First-principles data

HSE03 run on tetragonal SrSeO₄ [I4₁/a] finished: calculated minimum vertical band gap = 5.676 eV
HSEsol run on orthorhombic Hg₅Se₃Te₂ [Imm2], (1 0 0) surface, thickness t = 8.9 Å (remark: doubtful: the cells may differ in a second way, such as a distortion that only some of them made, so their differences needn't come from the stated change) finished: calculated minimum vertical band gap = 1.255 eV
HISS run on monoclinic Li₂CaBr₄ [C2/m], (1 1 0) surface, thickness t = 4.0 Å finished: calculated minimum vertical band gap = 5.965 eV
hybrid DFT (HSE06) run on orthorhombic ScAuSnS₂Se [Cmcm], (0 1 0) surface, thickness t = 21.0 Å finished: calculated minimum vertical band gap = 1.869 eV
HSEsol run on cubic Ra₂Sn [Fm3̄m], (1 1 1) surface, thickness t = 14.7 Å finished: calculated minimum vertical band gap = 0.711 eV
hybrid DFT (HSE06) run on monoclinic Tl₂WCl₄Br₂ [C2/m], (0 0 1) surface, thickness t = 11.4 Å (remark: doubtful) finished: calculated minimum vertical band gap = 0.621 eV
HSE12 run on monoclinic InSbS [Cm], two-dimensional (2D) nanosheet, layer number N = 1 finished: calculated minimum vertical band gap = 2.261 eV, harmonic average of the effective mass of holes over crystal directions = 0.777 mₑ
HISS run on monoclinic GaAlPSb [Cm], (0 1 0) surface, thickness t = 4.1 Å finished: calculated minimum vertical band gap = 2.499 eV